First-principles data

## ε-HFeO₂
r2SCAN results
largest spin moment on one atom: 4.193 μB
observed: HFeO2 (goethite, Pnma): ordered moment = 3.8 μB (for Fe)

## Pd₂NiF₈ (100) (C2/m), d_slab = 4.5 Å
HSE06 results
remark: not the ground state
density of states within about 0.2 eV of the Fermi level: 0.142 states/eV per atom
spin polarisation near the Fermi level: -94.83 %
largest spin moment on one atom: 0.950 μB

## Sr₂Sn₂Bi (110) (Cmmm), d_slab = 13.1 Å
HSE06 results
work function: 3.20 eV

## Rb₂PuCl₆ (P-3m1)
PBEsol results
lattice constant a: 7.233 Å
lattice constant c: 5.883 Å

## infinite-layer CaCuO₂
mBEEF results
density of states within about 0.4 eV of the Fermi level: 0.177 states/eV per atom

## ZrVB₄ (P6/mmm)
HISS results
density of states within about 0.4 eV of the Fermi level: 0.246 states/eV per atom

## CsLi₂YBr₆ (P1), neutral Br vacancy (V(Br)) (site 4 of 6), 30-atom host supercell
PBEsol results
net spin moment of the cell: 1 μB
largest spin moment on one atom: 0.220 μB

## BaTa2O6 (P-31m), (11-20) surface, 10.7 Å film
HSE06 results
ionization energy: 8.22 eV

## La₂Ir₄ZnGe₃ (P-4m2), neutral Ir vacancy (V(Ir)) (site 1 of 3), vs. pure elements, 30 atoms/cell
PBEsol results
formation energy: 1.58 eV

## MgAlB₄ (P6/mmm), Ag incorporated on the Mg sublattice (Ag(Mg)), substituted fraction x = 1/4
PBEsol results
density of states within about 0.4 eV of the Fermi level: 0.139 states/eV per atom

## Tl₄InBr₅ (110) (I4/m), d_slab = 22.0 Å
PET-MAD-S 1.6 (machine-learned potential) results
surface energy: 0.11 J/m²

## Ca₃RhGa₃Ge₂ (P-62m)
PBEsol results
density of states within about 0.4 eV of the Fermi level: 0.452 states/eV per atom

## Nb₃B₂ (101) (P4/mbm), d_slab = 7.2 Å
PBEsol results
density of states within about 0.2 eV of the Fermi level: 0.572 states/eV per atom

## YRu₂Zn₂C (P4/mmm), neutral native Zn interstitial (Znᵢ), vs. pure elements, 24 atoms/cell
optB88-vdW results
remark: doubtful: it includes the strain energy of another functional's geometry
formation energy: 2.51 eV

## Ru₈GeSi₇ (P4/mmm), neutral Si vacancy (V(Si)) (site 3 of 5), 32-atom host supercell
r2SCAN results
density of states within about 0.4 eV of the Fermi level: 0.236 states/eV per atom

## Hf₃Zr₃TiN₈ (R-3m), neutral Ti on the Hf site (Ti(Hf)), 30-atom host supercell
PBEsol results
density of states within about 0.4 eV of the Fermi level: 0.256 states/eV per atom